Simulation summary

We ran DFT (r2SCAN) on BaSrAg2Se2F2 (space group P4mm, no. 99) and found that its isochoric specific heat at 298 K is 0.300 J/(g K).

We ran r2SCAN+rVV10 on Cs4SnBr6 (space group R-3c) and found that its isochoric specific heat at 298 K is 0.240 J/(g K).

We ran DFT (r2SCAN) on Na3Cd2SbO6 (space group C2/m, no. 12) and found that its isochoric specific heat at 298 K is 0.484 J/(g K).

We ran DFT (r2SCAN) on MnIn2Zr2S6 (space group C2/m, no. 12) and found that its isochoric specific heat at 298 K is 0.389 J/(g K).

We ran r2SCAN+U on YFeW2O8 (space group P-1, no. 2) and found that its isochoric specific heat at 298 K is 0.353 J/(g K).

We ran r2SCAN+rVV10 on AgMg2GaSe4 (space group I-42m, no. 121) and found that its isochoric specific heat at 298 K is 0.344 J/(g K).

When K2Pt(NO2)4Br2 (space group P2_1/c, no. 14) is calculated with DFT (r2SCAN), the isochoric specific heat at 298 K is 0.493 J/(g K).

When Mg2ZnN2 (space group C2/m, no. 12) is calculated with DFT (r2SCAN), the isochoric specific heat at 298 K is 0.670 J/(g K).